First-principles data

[r²SCAN+rVV10] AlZnCuAgSe4 [I-4, tetragonal]: formation energy = -0.55 eV per atom
[r²SCAN+U] Mo3V2O14 [Pc, monoclinic]: formation energy = -2.02 eV per atom
[r²SCAN] ZnHg2Te3 [Cmc21, orthorhombic]: formation energy = -0.32 eV per atom
[r²SCAN] SnTe [P213, cubic]: formation energy = -0.24 eV per atom [measured: SnTe (NaCl structure (B1), Fm-3m): formation enthalpy = -61.2 kJ/mol (298 K)]